Computed values

1. Be2Cd2MgTe5 (space group I-4m2): DFT-PBEsol volume 28.8 A^3/atom
2. BaPd5 (space group P6/mmm): DFT-PBEsol calculated electronic band gap 0.00 eV
3. Al5N2P2Sb (space group R3m), uniaxial ε_[11-20] = +2.25%, ε⊥ = 0: DFT-PBEsol lowest optical-branch frequency at the BZ center (negative for an imaginary mode) 44.15 cm^-1
4. Al2NiRh (space group R3m): PET-OMat-S (machine-learned potential) E_f -0.29 eV/atom
5. AsGa2PS6Se2 (space group P1): DFT (LDA) (remark: doubtful: it includes the strain energy of another functional's geometry) E_f -0.35 eV/atom
6. Sc4Zr (space group I4/m): DFT (LDA) volume 22.1 A^3/atom
7. BaCaS2Se2Sr2 (space group P2/m): PET-OMat-S (machine-learned potential) compression modulus 44 GPa
8. GeSi2 (space group P-3m1), P = 2 GPa: DFT-r2SCAN (remark: without LO-TO splitting) ω_max(Γ) 508 cm^-1